{"formula": "sinoite (disilicon dinitride oxide)", "case": "C at the N position (CN), charge-state-specific ground-state geometry", "xc": "DFT (r2SCAN)", "remark": "not checked against measurements", "ΔV_rel (q = -1, EF = EV) [Å^3]": 7.8, "relaxation volume at charge -1, Fermi level at the bottom of the conduction band [Å^3]": -2.8, "rate of change of the formation energy with equibiaxial tensile strain in (001), charge -1, Fermi level at the top of the valence band [meV/%]": -99, "strain coefficient of the formation energy for uniaxial stress along [100], tension positive, charge state q = -1, EF = VBM [meV/%]": -34}
{"formula": "a single W adatom on one layer of pseudomorphic Ag on Mo(110)", "xc": "r²SCAN+rVV10", "remark": "the clean slab's structure differs between functionals; the added element's arrangement is assumed", "exchange-reaction energy with a surface atom [eV]": -3.820}
{"formula": "an O vacancy near the interface of amorphous ZrO2 on amorphous Al2O3", "case": "4.1 Å into the amorphous ZrO2 from interface 2, at a site bonded to 3 Zr", "xc": "HISS", "remark": "one site in one model; a metastable level in HSE06; the glass itself may hold the carrier; not converged with the cell's size; the same calculation in HSE06 missed its lab check", "thermodynamic transition level ε(+1/0) relative to the valence band maximum of amorphous ZrO2 [eV]": 4.97}
{"formula": "bixbyite indium(III) oxide", "case": "Pt at an interstitial site (Pt_i)", "xc": "DFT (r2SCAN)", "Bader charge of the Pt atom in charge state +4 [e]": 1.36, "Bader charge of the Pt atom in charge state +3 [e]": 1.01, "Bader charge of the Pt atom in charge state +2 [e]": 0.69}
{"formula": "gas-phase reaction CH3CCC(CH3)O → CH3CCCO + CH3", "xc": "PBE0-D3(BJ)", "enthalpy of reaction at 298 K [kJ/mol]": 335.4, "entropy change of the reaction at 298 K and 1 bar [J/(mol K)]": 159}
{"formula": "reaction RuO(dmbd)* → Ru(dmbd)* + O* on Ru(10-11)", "case": "dmbd: 2,3-dimethylbutadiene", "xc": "r²SCAN+rVV10//rev-vdW-DF2", "remark": "the same calculation in rev-vdW-DF2 missed its lab check; the barrier may be far too high, as the path may not begin at the reactant's lowest pose", "barrier height from the adsorbed reactant to the transition state [eV]": 0.49}
{"formula": "reaction MoO2Cl2* + H* → MoO2Cl* + HCl* on Si-terminated tetragonal MoSi2(112) precovered with 7.3 H per nm²", "case": "slab cell with a surface area of 1.24 nm²", "xc": "RPBE//rev-vdW-DF2", "remark": "the barrier may be far too high, as the path may not begin at the reactant's lowest pose; the surface itself rearranges; the layer rearranges into a higher form than its reference, and a lower one may exist; the clean surface's value is doubtful", "difference in gas-referenced transition-state energy between the covered and clean surfaces (covered − clean) [eV]": 1.30}
{"formula": "[MoO2(C2HO4)2(H2O)2] species in an aqueous medium", "case": "distorted octahedral, singlet, ligand bound by 2 carboxyl O, protonated at carboxyl O ×2; ligand, in any protonation state: oxalate", "xc": "ωB97M-V/SMD//B3LYP-D4 with no outer waters", "orbital energy of the HOMO [eV]": -10.875, "energy of the lowest unoccupied molecular orbital (which may be diffuse) [eV]": -0.866, "continuum solvation energy [kJ/mol]": -165.8, "electric dipole moment [D]": 14.71}
{"formula": "As dangling bond (back-bonds to one As, one Ga and one In) near Al2O3 on In0.5Ga0.5As(001) with an As-terminated surface", "case": "1.4 Å into the In0.5Ga0.5As from interface 2, the lower As-terminated (001) face of In0.5Ga0.5As against Al2O3, total charge 0, reaction: among the atoms of As• + H2O, a step that breaks O-H and forms As-H", "xc": "RPBE", "remark": "one path at one site in one model; the reactants have a lower arrangement; not checked against measurements", "EIS relative to neutral DB + H2O(g) [eV]": -0.12}
{"formula": "gas-phase ion-pair formation e⁻ + B(iPr)Cl2 → BCl2⁻ + iPr⁺ + e⁻", "xc": "B2GP-PLYP-D3(BJ)//ωB97X-D3(BJ)", "remark": "not checked against measurements", "minimum energy thermochemically required for the reaction at 0 K [eV]": 10.26}
{"formula": "La-doped HfO2/SiO2 on Si(001)", "case": "O atom (bonded to 2 Si at 1.64 to 1.71 Å and 1 La at 2.67 Å; at the SiO2/HfO2 interface nearest the channel's upper face) in a stack", "xc": "HSE06 ΔSCF", "remark": "atoms' shifts narrowly missed their lab check; one small model of the interface", "O 1s binding energy shift with respect to the average peak position within the amorphous SiO2 on the upper surface of the channel [eV]": 0.07}
{"formula": "gaseous MnO3Cl", "case": "name: chlorotrioxomanganese", "xc": "r²SCAN-D4//ωB97X-D3(BJ)", "remark": "not checked against measurements", "vertical detachment energy of the anion [eV]": 3.58}
{"formula": "zinc telluride", "case": "F at the Te position (FTe)", "xc": "DD-RSH-CAM", "remark": "spin-orbit coupling matters here, and is left out; this method missed its lab check", "(+1/−1) charge transition level above the VBM [eV]": 1.51, "(+1/−1) charge transition level below the CBM [eV]": 1.30}
{"formula": "am-InGaZnO4", "case": "O atom (neighbours Ga at 1.85 Å (which has 3 O), Zn at 1.92 Å (5 O), In at 2.14 Å (5 O), Zn at 2.16 Å (4 O); 2.58 Å from the defect) at an O vacancy (charge +1; the missing O was bonded to 1 In, 1 Ga and 2 Zn; nearest metals Ga at 1.8 Å, Zn at 2.1 Å, Zn at 2.1 Å, In at 2.7 Å and In at 3.2 Å)", "xc": "LAK on r²SCAN geometries", "remark": "not checked against measurements; a learned potential made the glass; this form is never the stable one in HSE06", "isotropic ¹⁷O hyperfine constant a_iso [MHz]": -46.0, "¹⁷O hyperfine principal value (smallest in magnitude) [MHz]": -36.9, "intermediate-magnitude ¹⁷O A-tensor principal component [MHz]": -37.4, "¹⁷O hyperfine tensor eigenvalue of greatest magnitude [MHz]": -63.7}
{"formula": "gas-phase CH3⁺ formation via e⁻ + C2H5Br → CH2Br + CH3⁺ + 2e⁻", "case": "parent molecule: bromoethane", "xc": "B2GP-PLYP-D3(BJ)//ωB97X-D3(BJ)", "remark": "this method's mean absolute error is over its lab check's limit", "minimum energy thermochemically required for the reaction at 0 K [eV]": 13.51}
{"formula": "HNMe2 adsorbed on bare Pt(111)", "case": "not dissociated, surface concentration 0.94E14 cm-2", "xc": "vdW-DF2", "remark": "the same calculation in r2SCAN+rVV10 missed its lab check", "adsorption energy E_ads (negative = exothermic) [eV]": -1.15}
{"formula": "tetragonal titanium trialuminide", "sg": "I4/mmm", "case": "suspended (112)-oriented film, 0.69 nm in thickness,, D022 structure, 3 atomic layers", "xc": "DFT (r2SCAN)", "remark": "magnetic here, unlike the bulk, perhaps spuriously; functionals differ widely on its moments", "density of states at the Fermi level [states/(eV atom)]": 0.448}
{"formula": "BN(ads) on TaSi2(10-12) with Si termination", "xc": "r²SCAN+rVV10//rev-vdW-DF2", "remark": "the same calculation in rev-vdW-DF2 missed its lab check", "formation energy relative to BH3(g), NH3(g) and H2(g) [eV]": -1.27}
{"formula": "Si0.5Ge0.5(100)-(2×1) surface, each dimer atom capped by one F", "case": "etch step (*Ge)2(*SiF)GeF + F(g) → (*Ge)(*SiF)GeF2 + *Ge• (F• breaking the Ge-Ge back bond), 1.22 nm² slab cell", "xc": "HSE06-D3(BJ)//r²SCAN+rVV10 with a ωB97M-V cluster correction", "remark": "not checked against measurements; its electronic state is in doubt; one random arrangement of the alloy", "reaction energy ΔEr from the isolated reactants to the product [eV]": -2.97}
{"formula": "zinc blende GaN with Mg on 4.17% of the cation sites and O on 4.17% of the anion sites", "case": "stress-free, one quasi-random Ga46Mg2N46O2 cell", "xc": "DFT-LDA", "remark": "not checked against measurements", "relative energy with respect to the wurtzite phase [meV per formula unit]": 13.3}
{"formula": "gas-phase reaction Si(CF3)(OMe)3 → Si(CF3)(OMe)2 + OMe", "xc": "r²SCAN-D4//PBE0-D3(BJ)", "remark": "not checked against measurements", "ΔH_diss(298 K) of the bond [kJ/mol]": 477.4}
{"formula": "a-In–Ga–Zn–O with cation ratio In:Ga:Zn = 4:2:3", "case": "without defects", "xc": "HSE06 ΔSCF on r²SCAN geometries", "remark": "such values missed their lab check; a learned potential made the glass", "change in the mean binding-energy difference O 1s less In 3d (relative to crystalline In2O3, highest of 6 quenched samples) [eV]": 0.14, "1σ spread of the change in the mean binding energy difference (O 1s − In 3d) across 6 quenched samples [eV]": 0.06, "change in the mean binding-energy difference O 1s less Zn 2p (relative to crystalline ZnO, mean over 6 quenched samples) [eV]": -0.28, "change in the mean binding-energy difference O 1s less Zn 2p (relative to crystalline ZnO, lowest of 6 quenched samples) [eV]": -0.37, "change in the mean binding-energy difference O 1s less Zn 2p (relative to crystalline ZnO, highest of 6 quenched samples) [eV]": -0.17, "1σ spread of the change in the mean binding energy difference (O 1s − Zn 2p) across 6 quenched samples [eV]": 0.08}
{"formula": "gallium nitride", "case": "F–Ge complex (F_i–Ge_Ga), charge 0, atom: Ge with 4 N at 1.92 to 1.94 Å and 1 F at 1.95 Å, part of the defect", "xc": "DFT (r2SCAN)", "ground-state partial charge on germanium from Bader analysis [e]": 2.10}
{"formula": "gaseous PdCpF", "case": "name: (cyclopentadienyl)fluoropalladium", "xc": "B2GP-PLYP-D3(BJ)//ωB97X-D3(BJ)", "remark": "not checked against measurements", "vertical detachment energy of the anion [eV]": 2.65}